First-principles data

SrLaAgTe3 (space group Pnma) / r2SCAN+rVV10 shifted to the HSE06 gap / refractive index at 589 nm (along a): 3.18 / refractive index at 589 nm (along b): 3.22 / refractive index at 589 nm (along c): 3.30
Pd2GeSb (space group P21/c) / DFT-r2SCAN / electrons per atom (filled shells, Sb 5s): 1.7 / band centre from the Fermi level (filled shells, Sb 5s): -9.67 eV / electrons per atom (filled shells, Sb 5p): 3.2 / band centre from the Fermi level (filled shells, Sb 5p): -3.82 eV
ZrFeSi2 (space group Cmce) / DFT-r2SCAN / electrons per atom (filled shells, Zr 4d): 3.3 / band centre from the Fermi level (filled shells, Zr 4d): -2.76 eV / electrons per atom (filled shells, Fe 3d): 6.9 / band centre from the Fermi level (filled shells, Fe 3d): -2.50 eV / electrons per atom (filled shells, Si 3p): 2.9 / band centre from the Fermi level (filled shells, Si 3p): -3.98 eV
AgIn5S8 (space group C2) / DFT-HSE06 / theoretical band gap: 1.60 eV; vs measured: AgIn5S8 (Fd-3m): band gap = 1.8 eV (300 K)
Li2C2N8·2H2O (space group P-1) / r2SCAN+rVV10 / bulk modulus: 34 GPa
CuInV4S8 (space group I-4m2) / r2SCAN shifted to the HSE06 gap / theoretical onset above band gap: 0.03 eV / onset of direct absorption at 10 per μm: 1.71 eV / direct absorption at 589 nm: 21 per μm / efficiency of an ideal solar cell 0.5 μm thick by direct absorption: 29.4 %
RhAg3Zn4 (space group P4/mmm) / DFT-r2SCAN / theoretical band gap: 0.00 eV
CsNbCl6 (space group C2/c) / r2SCAN+rVV10 / electron density of states mass: 6.8 m_e / effective density of conduction states at 300 K: 4.4e+20 per cm³ / distance to the next conduction band: 0.00 eV / hole mass: 8.0 m_e / hole density of states mass: 13 m_e / effective density of valence states at 300 K: 1.2e+21 per cm³